First-principles data

compound  space group  method  result
Ti4SiN2S  P-6m2  r2SCAN  ρλ along the worst axis 32.9 ×10⁻¹⁶ Ω m²
Ag6MgSr2  P-3m1  r2SCAN  ρλ along the worst axis 18.4 ×10⁻¹⁶ Ω m²
AlGa2RuSc3Ge2  Amm2  r2SCAN  ρλ along the worst axis 57.4 ×10⁻¹⁶ Ω m²
AuSr5As2O  Cmc21  r2SCAN+rVV10  ρλ along the worst axis 240 ×10⁻¹⁶ Ω m²; charge-current spin polarization P_j 7 %
Ru4MnCr  Amm2  r2SCAN  ρλ along the worst axis 18.6 ×10⁻¹⁶ Ω m²
Al3AgZr12  P4/mmm  r2SCAN  ρλ along the worst axis 18.0 ×10⁻¹⁶ Ω m²
AlIr5Zr2  Pbam  r2SCAN  ρλ along the worst axis 28.0 ×10⁻¹⁶ Ω m²
SnScCa  P4/nmm  r2SCAN  ρλ along the worst axis 207 ×10⁻¹⁶ Ω m²; charge-current spin polarization P_j 100 %
Bi3TeSe3  P21/m  r2SCAN+rVV10  ρλ along the worst axis 210 ×10⁻¹⁶ Ω m²
AlMn5Ti2B2  P4/mbm  r2SCAN  ρλ along the worst axis 51.9 ×10⁻¹⁶ Ω m²; charge-current spin polarization P_j 28 %
InCo4  I4/m  r2SCAN  ρλ along the worst axis 10.2 ×10⁻¹⁶ Ω m²; charge-current spin polarization P_j 79 %
Sc6Sn5  Ibam  r2SCAN  ρλ along the worst axis 45.0 ×10⁻¹⁶ Ω m²